Formula; Space group; System; Theory; Remark; Result
amorphous indium gallium oxide with an atomic In:Ga ratio of 1:2; -; O atom (neighbours Ga at 1.82 Å (which has 4 O), Ga at 1.87 Å (4 O), In at 2.14 Å (5 O)), defect-free, melt-quenched sample 7; DFT-r2SCAN; "not checked against measurements; a learned potential made the glass"; initial-state O 1s binding-energy shift (relative to its element's mean in the defect-free film) -0.05 eV
rock-salt TaC; -; zinc incorporated on the tantalum sublattice; DFT-PBEsol; not checked against measurements; "relaxation volume -0.5 Å³; slope of the formation energy with tensile biaxial strain in the (001) plane 16 meV/%; slope of the formation energy with tensile strain under uniaxial stress along [100] 7 meV/%"
a bilayer of BiTeBr (Te-Bi-Br from the bottom) on BiTeBr (Br-Bi-Te from the bottom) in AcB CbA stacking; -; sites lettered from the bottom, anions in capitals; HSE06 on r²SCAN+rVV10 geometries; not checked against measurements; "valence band maximum relative to the vacuum above (at Γ) -6.628 eV; share of the valence band maximum on layer 1 from the bottom 50 %; share of the valence band maximum on layer 2 from the bottom 50 %; conduction band minimum relative to the vacuum above (at Γ) -4.797 eV; share of the conduction band minimum on layer 1 from the bottom 50 %; share of the conduction band minimum on layer 2 from the bottom 50 %"
monoclinic HfO2; -; defect pair of zirconium incorporated on the hafnium sublattice and lanthanum incorporated on the hafnium sublattice, net magnetization 2 μB (q = +1), 1 μB (q = 0); DFT-HSE06; "the host also self-traps holes; such energies were too low in their lab check"; vertical photoionization energy (hole release from charge +1) 1.82 eV
beta-Ga2O3; C2/m; C on O's site next to interstitial H, on the O site with 3 Ga neighbours at a mean 1.91 Å, net spin 0 μB at charge +1 and 1 μB at charge 0, in a metastable form at charge +1; DD-r²SCAN; "a lower electronic state was found; one charge is never the lowest (negative U); one vibration describes it poorly; from an extrapolated curve; such values missed their lab check"; Huang Rhys factor (charge 0, from the geometry of charge +1) 67
pristine W(110) after an uptake of 7.1 F atoms nm⁻²; -; recoil ejection of WF from the surface, outward-normal kick to the whole WF group incl. shared ligands, 10 W-W, 1 W-F and 1 F-W bonds to the surface, W 1.55 Å below the highest atom, 0.85 nm² cell, 0 K, single trajectory at 11.99 eV recoil; r²SCAN molecular dynamics; -; "magnetic moment within the WF's atomic spheres (at 16.02 fs) 0.00 μB; magnetic moment within the WF's atomic spheres (at 33.33 fs) 0.00 μB; magnetic moment within the WF's atomic spheres (at 51.21 fs) 1.60 μB; magnetic moment within the WF's atomic spheres (at 74.23 fs) 2.67 μB; magnetic moment within the WF's atomic spheres (at 100.27 fs) 3.05 μB; magnetic moment within the WF's atomic spheres (at 134.67 fs) 3.56 μB"
third transition state of H3PO4-aided water attack on the silicon nitride model cluster SiF3-NHSiF3 in aqueous solution (Si–N cleavage pathway); -; "3 further explicit waters, etchant at 1 mol/L, associative path; at this point: 2 H transfers"; B3LYP-D4/C-PCM; -; "Si-N distance (bond to the leaving group) 1.847 Å; magnitude of the imaginary frequency 481 cm-1"
alpha-Al2O3; -; aluminum interstitial, charge -1, C1 symmetry, atom: the defect's Al, with 3 O and 2 Al as neighbours; DFT-r2SCAN; the structure may be metastable in r2SCAN; "single-atom (Einstein) wavenumber (stiffest axis, with all other atoms held) 531 cm-1; single-atom (Einstein) wavenumber (middle axis, with all other atoms held) 453 cm-1; single-atom (Einstein) wavenumber (softest axis, with all other atoms held) 427 cm-1"
clean RuAl(110); -; ordered monolayer of the carboxylic acid C7HF5O2 (R-COOH → RCOO* + ½ H2, R = pentafluorophenyl), surface density 3.19 molecules per nm², 2 in each cell; rev-vdW-DF2; r2SCAN+rVV10's magnetism here may be an artefact; "mean number of bonds to the surface 2 per molecule; bond length from the molecule's O to the surface's Al 1.90 Å; mean bond length from the molecule's O to the surface's Ru 2.11 Å"
gaseous Mg(O2CH)2; -; name: bis(formato)magnesium; binary-encounter-Bethe (BEB) theory on G0W0 levels//ωB97X-D3(BJ); not checked against measurements; electron energy at the peak of the ionization cross section 91 eV
OH-terminated amorphous SiO2 (4.1 OH nm⁻²); -; band of the O-H stretch of OH bonded to Si (one mode per cell) at the reacting site before the step O-H* + O-Hf(OH)3* → (O)2Hf(OH)2* + H2O (earlier: HfCl4 binds at O-H and loses Cl as HCl, then H2O replaces the grafted group's Cl with OH, releasing HCl (three times)), computational cell 1.5 nm² in area; r²SCAN+rVV10; one small patch, and a learned potential made the glass; "mean length of the stretching bonds 0.961 Å; Cartesian force constant between the bond's two atoms (along the bond) 50.4 eV/Å²"
amorphous indium zinc oxide with an atomic In:Zn ratio of 1:5; -; "O atom (neighbours Zn at 1.89 Å (which has 4 O), Zn at 1.96 Å (4 O), Zn at 2.07 Å (5 O), In at 2.24 Å (6 O); 3.65 Å from the defect) at an O vacancy holding one H (charge -1; as H on metal; the missing O was bonded to 2 In and 2 Zn; nearest metals Zn at 1.8 Å, In at 2.3 Å, In at 2.4 Å, Zn at 2.7 Å and Zn at 3.6 Å)"; LAK ΔSCF on r²SCAN geometries; "not checked against measurements; a learned potential made the glass; it may ionize in a larger cell; metals trap two of the electrons, and in HSE06 such forms are almost never as stable as charge +1; without the cell's charged background, about 0.2 eV higher per unit of positive charge"; core-level O 1s binding-energy shift (relative to its element's mean in the defect-free film) -0.48 eV
RuSi; Pm-3m; uniaxial tension along [100] superimposed on a constant hydrostatic pressure of 8 GPa, other stress components relaxed, stress and strain relative to the hydrostatic state; DFT-r2SCAN; -; "transverse strain (perpendicular to the load and to [010], at 1% tensile strain) -0.2 %; transverse strain (perpendicular to the load and to [010], at 2.5% tensile strain) -0.5 %; transverse strain (perpendicular to the load and to [010], at 5% tensile strain) -1.0 %; transverse strain (perpendicular to the load and to [010], at 7.5% tensile strain) -1.7 %; transverse strain (perpendicular to the load and to [010], at 8.8% tensile strain) -2.1 %"
the reaction Rh(C2H4)2(acac)* + H* → Rh(C2H4)2* + Hacac* on Rh(100); -; Hacac: acetylacetone (enol), acac: acetylacetonate; r²SCAN+rVV10//rev-vdW-DF2; "the same calculation in rev-vdW-DF2 missed its lab check; the saddle is only one stage's, and another may be higher; DFT didn't follow the whole path"; activation barrier from the separately adsorbed reactants 1.40 eV
c-Si; -; defect pair of an interstitial nickel atom and a substitutional sulfur dopant, spin-1/2 center with charge +1 and roughly C1 symmetry; DD-PBE0 on HSE06 geometries; -; "net spin on all the Ni atoms 0.19 electrons; net spin on all the S atoms 0.06 electrons; net spin on all the Si atoms 0.74 electrons"
rhombohedral Bi2Se3; -; interstitial tantalum atom; DFT-HSE06; this charge state isn't settled; "distance from the Ta atom to its nearest neighbour, Se (charge +5) 2.58 Å; distance from the Ta atom to its nearest neighbour, Se (charge +4) 2.59 Å; distance from the Ta atom to its nearest neighbour, Se (charge +3) 2.62 Å"